Simulation summary

[PBE] 2H-copper gallium oxide: unit cell dimension a = 3.022 Å, cell length c = 11.57 Å, density = 6.001 g cm⁻³, ⟨dNN⟩ = 1.910 Å, shortest Cu nearest-neighbour distance = 1.873 Å, longest Cu–neighbour distance in the first coordination sphere = 1.873 Å [expt.: CuGaO2 (R-3m): density = 6.034 g/cm³ (X-ray)]